DFT results

r²SCAN gives Fe on Ti's site at the stacking fault on (001) in TiSi2 (space group Fddd) (with a shift of 1/4[110], axes b < a < c) (remark: not checked against measurements) a segregation energy at the site closest to the fault plane (negative = bound) of -0.082 eV and a ΔE_seg (most favorable site near the fault, negative = segregation favored) of -0.106 eV.
TASK on r2SCAN geometries gives Zr-doped In2O3 (Ia-3, 6.25% of In sites substituted, 1.9×10²¹ cm⁻³) (charge-neutral periodic doping, site bonded to 6 oxygen atoms, cell fixed to the undoped r2SCAN lattice, dopant site symmetry 2, no spin-orbit interaction) (remark: the same calculation in HSE06 missed its lab check; another form is close in energy, and other methods may prefer it) a calculated bandgap shift of the undoped host with the same number of added electrons and a uniform compensating background of -0.098 eV, an optical band gap widening (undoped host, same electron concentration, jellium background) of 1.543 eV, an optical effective mass m*_opt of the dopant-free host with as many extra electrons and a uniform neutralizing background of 0.458 m_0 and an unscreened plasma energy ħω_p of the undoped host at the same electron density in jellium of 2.40 eV.